Calculated properties

According to LDA on r²SCAN+rVV10 geometries, manganese substituting for aluminum at the 180-degree domain wall on (11-20) in wurtzite AlN (the armchair inversion boundary, charge -1, one defect per 107 Å² of wall, wall moving held flat) (remark: not checked against measurements; uncorrected for its images' field, which can attract the wall) has an E_a for the wall step through the defect, easier direction of 1.846 eV, an energy barrier for the domain wall to step through the defect in the harder direction of 1.846 eV, an E_a for domain-wall motion past the defect (overall, easy direction) of 2.013 eV and an overall DW propagation barrier across the defect site (harder direction) of 2.013 eV.
At the rev-vdW-DF2 level, atomic Si adsorbed on Si-terminated tetragonal MoSi2(112) precovered with 14.5 O per nm² (1.24 nm² cell) (remark: this method missed its lab check on clean surfaces; the surface itself rearranges; the layer rearranges into a higher form than its reference, and a lower one may exist; the layer has a lower arrangement that the search missed; may include a further rebuilding of the surface) shows a formation energy ΔE_f with respect to gaseous SiH4 and H2 of 0.86 eV and a change in E_ads with respect to the pristine surface (positive = less strongly bound) of 1.04 eV.
According to RPBE//r²SCAN+rVV10, the etch step (*O)2SiF2 + NF3(g) → (*O)SiF3 + *ONF2 (NF3 breaking the Si-O back bond) on SiO2 (amorphous, F coverage 4.1 nm⁻²) (at the Si that starts bonded to F at 1.56, F at 1.58, O at 1.60 and O at 1.61 Å, whose 1.61 Å bond breaks, 1.45 nm² cell) (remark: r2SCAN+rVV10 missed its lab check on barriers; a lower path may exist; one patch of a glass that a learned potential made; one site of one small amorphous model; the surface is metastable, as it has a lower form) has an activation energy from the adsorbed state of 1.90 eV, a TS energy relative to isolated reactants of 2.17 eV, an E_a (reverse) of 1.96 eV and an overall activation barrier ΔE‡ (largest uphill difference between any state and a subsequent one) of 2.17 eV.
At the r2SCAN level, an O atom (bonded to 2 Ga and 1 Zn; 3.12 Å from the defect) at interstitial H (charge +1; as a hydroxyl; nearest metals Ga at 2.4 Å, In at 2.8 Å, Ga at 2.8 Å, Ga at 3.0 Å and In at 3.1 Å) in amorphous In-Ga-Zn-O (In:Ga:Zn = 1:4:1) (remark: such values missed their lab check; a learned potential made the glass) shows a C_Q(¹⁷O) of 4.60 MHz and a η_Q of 0.68.
At the r²SCAN on r²SCAN+rVV10 geometries level, intact adsorbed AlMe2(OiPr) on monoclinic HfO2(-111) fluorinated to 18.3 F atoms/nm² (coverage 0.76 per nm²) (remark: the surface is metastable, as it has a lower form; a bond of the surface opens) shows a vacuum level (VL) shift due to the adsorbate, referenced to the adsorbate-free surface of -1.52 eV.
At the r2SCAN level, P hopping between interstitial positions in titanium disilicide [Cmcm] (at rest P takes a site of Si and pushes that atom out) (remark: not checked against measurements; the lowest interstitial has a host atom off its site, which may take a high barrier to reach; in the undisturbed crystal it would dissolve less, bind to vacancies more strongly and perhaps move faster; a lower path may have been missed; reaching this path from the most stable site may cost more) shows an activation barrier for 3D migration neglecting zero-point vibrational energy of 1.49 eV and a 3D migration energy barrier E_m with zero-point correction of 1.49 eV.
At the rev-vdW-DF2 level, C–F bond scission in CF* to give C* and F* on Ru(0001) at a precoverage of 3.9 O/nm² (1.02 nm² cell) (remark: not checked against measurements) shows a ΔE_rxn (species adsorbed separately) of -0.11 eV.
According to ωB97M-V//ωB97X-D3(BJ), the reactant complex of the gas-phase silylation Ni(tmeda)Cl2 + SiHCl3 → Ni(SiCl3)(tmeda)Cl + HCl (triplet; tmeda: tetramethylethylenediamine) (remark: not checked against measurements) has a relative enthalpy ΔH at 298 K (isolated reactants taken as zero) of -24.7 kJ mol⁻¹.
According to DD-PBE0 on HSE06 geometries, Cr_La in hexagonal lanthanum oxide [P-3m1] (charge +1, spin 1, about C3v symmetry, nucleus: La with 7 O at 2.36 to 2.67 Å, 3.98 Å from the atom with the most spin, mean of 6 alike) (remark: hardly checked against measurements for such a metal; the isotropic part lacks core polarization) has a ¹³⁹La Fermi contact hyperfine coupling of -0.87 MHz and a ¹³⁹La dipolar hyperfine term A_dip (A∥ = A_iso + 2A_dip) of -0.33 MHz.
According to HSE06 on r²SCAN+rVV10 geometries, vacancy-compensated La-doped Pca2₁ HfO2, La on 6.25% of cation sites and vacancies on 1.56% of O sites (clamped to the polar phase's (001) plane at 0% biaxial strain, in its own lowest orientation, one quasi-random Hf30La2O63 cell) (remark: not checked against measurements) has a calculated electronic band gap (counting any defect levels) of 5.0 eV.
According to RPBE on rescaled r²SCAN geometries, Cl_i in TiAlN2 [I41/amd] (most stable site, Cl taken from Cl2 gas) (remark: not checked against measurements; the small cell strains the interstitial, raising its energy) has a dissolution energy neglecting zero-point vibrations of 7.24 eV and an E_sol incl. r2SCAN ZPE of 7.29 eV.
At the HSE06 level, Na_Al in alpha-alumina [R-3c] (charge -1, spin 1/2, about C1 symmetry, nucleus: Al with 6 O at 1.86 to 1.97 Å, 2.92 Å from the atom with the most spin) (remark: the isotropic part lacks core polarization) shows an a_iso(²⁷Al) of -6.60 MHz and a ²⁷Al dipolar hyperfine coupling b (A_∥ = a_iso + 2b) of 0.69 MHz.
At the PBEsol ΔSCF on r²SCAN+rVV10 geometries level, a C atom (bonded to 3 H and C) of intact adsorbed HexSH on hydroxylated anatase TiO2 (001) facet with 4.7 singly coordinated OH groups per nm² (coverage 0.78 per nm²) (remark: its lab check passed, but had no case like this; the real surface's full reconstruction is left out) shows a C 1s BE (vs. E_vac of the adsorbate-free surface, one-point calibration to experiment) of 289.76 eV.
According to PBEsol, a 6-atom W cluster on bare GaN(10-10) (lowest form found, unreacted with the surface) (remark: the same calculation in r2SCAN+rVV10 missed its lab check; the intact adatom is only metastable; a larger cell may hold a lower, longer shape) has a −E_form per atom of the adsorbed cluster, relative to isolated adatoms (positive = stable) of 1.71 eV.
At the HSE06 on r²SCAN+rVV10 geometries level, the nonpolar orthorhombic Pbcn polymorph of ZrO2 in which Y occupies 6.25% of the metal positions and Cl occupies 3.12% of the anion positions (stress-free, one quasi-random Zr30Y2O62Cl2 cell) (remark: not checked against measurements) shows a calculated electronic band gap (counting any defect levels) of 5.8 eV.
At the binary-encounter-Bethe (BEB) theory on Hartree-Fock orbitals with an ωB97M-V threshold level, gaseous SbO2F (name: fluorodioxoantimony) (remark: this method missed its lab check) shows a total electron-impact ionization cross section at the peak of 6.79 Å².
According to TASK on r²SCAN geometries, InSb (F-43m) with B on 3.12% of the In sites (4.5×10²⁰ cm⁻³) (periodic array of neutral dopants, at the undoped r2SCAN+rVV10 lattice, no spin-orbit coupling) (remark: not checked against measurements) has a M_rms·V_cell for dopant scattering of electrons (q = 0.83 Å⁻¹, states 0.74 eV from E_c) of 250 eV Å³.
At the ωB97M-V/SMD//B3LYP-D4 level, aq. H2SO5 oxidation of Ge(SiH3)(OH)2-SiH3 (Ge-Si bond, SiGe cluster model) (3 further explicit waters, etchant at 1 mol/L, its parts already together, multistep oxidation) (remark: this method missed its lab check) shows a Gibbs energy change ΔG for forming the prereaction complex from the separated reactants at 25 °C of 2.5 kJ mol⁻¹.
According to r²SCAN+rVV10, a surface Si atom (bonded to H and 2 N, and to O of the adsorbate; 0.1 Å below the adsorbate-free surface's top heavy atom) beside reacted O3 (split into OH (with H from the slab, on Si), O (on Si) and O (on N)) on β-Si3N4(0001) with 6.0 Si-H and 6.0 NH per nm² (coverage 0.67 per nm²) (remark: other products may be lower) has a bonded Si–H distance of 1.47 Å, a shortest Si–N bond of 1.72 Å, a longest Si-N bond distance of 1.76 Å and a r(Si_surf–O_ads) of 1.61 Å.
According to rev-vdW-DF2, the loss of one H atom from adsorbed Ir(CH2CHCH2)(CO)3 to the Ir(111) surface, leaving Ir(CH2CHCH)(CO)3* and H* (remark: this method missed its lab check; a bond is so stretched that an adsorbate may be little more than its pieces; a ligand is bound by another atom than usual; the barrier may be far too high, as the path may not begin at the reactant's lowest pose; it probably has a faster way to split) has a transition-state energy relative to the adsorbed reactant of 0.66 eV.
At the rev-vdW-DF2 level, AlCl3 adsorbed on Br-precovered (7.2 nm⁻²) Al-terminated Al3Ta(110) (1.4 nm² cell) (remark: the surface itself rearranges; the layer has a lower arrangement that the search missed; may include a further rebuilding of the surface) shows a q_Bader(ads) of -0.07 e, a ΔΦ_ads of 0.37 eV and an upper end of the adsorbate's harmonic vibrational spectrum of 577 cm^-1.
At the optB88-vdW on rev-vdW-DF2 geometries level, an ordered monolayer of the phosphonic acid C4H11O3P (R-PO(OH)2 → RPO3H* + H*, R = butyl, H* on a surface anion) on adsorbate-free AlN(10-10) (4.32 molecules per nm², 2 per cell) (remark: not checked against measurements; protons moved, so the layer isn't quite the equation's product; the molecules pull a cation off the surface, and may etch it) shows an average reaction energy per adsorbate (uncoated surface and gas as reference, negative = favourable) of -6.20 eV.
According to r²SCAN+rVV10//rev-vdW-DF2, the elementary step CH3CH2I* → CH3CHI* + H* on Mo(110) precovered with 2.3 cyclopentadienyl groups per nm² (1.75 nm² cell) (remark: the same calculation in rev-vdW-DF2 missed its lab check on clean surfaces' barriers; any barrier to entering the layer is left out; only an estimate, as no saddle converged; a reactant or product has no intact minimum; further bonds break past the saddle) has a transition-state energy referenced to the vapor-phase reactant of -1.21 eV.
At the r2SCAN level, C replacing Si at the C-core 30-degree Shockley partial dislocation in the basal plane of silicon carbide [P63mc] (4H polytype, Burgers vector 1/3⟨1-100⟩, line along ⟨11-20⟩, glide plane (0001), core structure: glide set, with its core atoms paired along the line, one defect per 12.3 Å of line) (remark: not checked against measurements) shows a (0/-1) transition level above the bulk valence band maximum for the defect at the dislocation core of 1.77 eV.